bare NiSi(010), in the setting Pnma, whose b is the shortest axis, surface Ni atom (bonded to 5 Si, and to C and Ni of the adsorbate; 0.3 Å above the adsorbate-free surface's top heavy atom) beside intact adsorbed Ni(CO)4, coverage 0.89 per nm² by r²SCAN ΔSCF on r²SCAN+rVV10 geometries (remark: its lab check passed, but had no case like this; the thin slab distorts; the surface is metastable, as it has a lower form; partly dissociated, with a bond stretched by over 18%; its calibration, in a metal, may not carry over; at best metastable, as a reacted form is lower) -> Ni 2p3/2 binding energy (referenced to the Fermi level, calibrated to one measured line) 853.39 eV
bare Ni(111), surface Ni atom (bonded to 9 Ni, and to Cl of the adsorbate; level with the adsorbate-free surface's top heavy atom; one of 7 alike) beside the adsorbed product of the step MoCl5 → MoCl4* + Cl*, coverage 1.20 per nm² by PBEsol ΔSCF on r²SCAN+rVV10 geometries (remark: its lab check passed, but had no case like this; its calibration, in a metal, may not carry over; the product may have lower forms; about the mean of a spin-split line) -> Ni 2p3/2 binding energy (referenced to the Fermi level, calibrated to one measured line) 851.66 eV